Computed values

- ZrO₂ (space group #62), 3 GPa: GGA-PBEsol (remark: doubtful) harmonic average of the effective mass of holes over crystal directions 1.061 m_0
- alpha-Zn2V2O7 (space group C2/c), at 3 GPa: r²SCAN harmonic average of the effective mass of holes over crystal directions 1.924 m_0
- Sc₃GaAlSb₅ (space group #44): GGA-PBEsol harmonic average of the effective mass of holes over crystal directions 0.651 m_0
- Ge₂In₂S₅ (space group #164): r²SCAN+rVV10 harmonic average of the effective mass of holes over crystal directions 0.636 m_0